When RbFeO6Cl [P312] is calculated with r2SCAN, the formation energy is -0.5 eV/atom. We ran PET-OMat-S (machine-learned potential) on MoSi [Pm-3m] and found that its formation energy is -0.1 eV/atom. When RbCdIrCl6 [P312] is calculated with TM, the formation energy is -1.1 eV/atom. We ran r²SCAN+SOC on CaPtGe [Imm2] and found that its formation energy is -1.0 eV/atom. We ran SevenNet-l3i5 (machine-learned potential) on ZnHfN2 [R-3m] and found that its formation energy is -0.9 eV/atom. When Na5Al2 [R-3m] is calculated with SevenNet-0 (machine-learned potential), the formation energy is 0.1 eV/atom. When Sc3YO6 [R-3] is calculated with r²SCAN+D3(BJ), the formation energy is -3.8 eV/atom. When K2BaMo2O8 [R-3m] is calculated with r2SCAN, the formation energy is -2.5 eV/atom. When GaSnO3 [P-31m] is calculated with r2SCAN, the formation energy is -1.7 eV/atom. We ran r2SCAN on Mg2CdZn2O5 [Imm2] and found that its formation energy is -2.0 eV/atom. We ran AM05 on BaCaNi2Ru2Ge4 [C222] (remark: doubtful: it includes the strain energy of another functional's geometry) and found that its formation energy is -0.5 eV/atom. We ran optPBE-vdW on TaWMo2N4 [Amm2] (remark: doubtful: it includes the strain energy of another functional's geometry) and found that its formation energy is -0.6 eV/atom. When Co3IrGe4 [Pm] is calculated with PET-OMat-S (machine-learned potential) (remark: doubtful: it relaxed to a cell whose proportions differ from the given one's by over 8%), the formation energy is -0.2 eV/atom. When SrTa2S4O2 [C2] is calculated with optB86b-vdW, the formation energy is -2.0 eV/atom. We ran LDA on Sr2SeH2 [P-3m1] and found that its formation energy is -1.2 eV/atom. We ran BEEF-vdW on InSiTe2S [C2] and found that its formation energy is -0.3 eV/atom.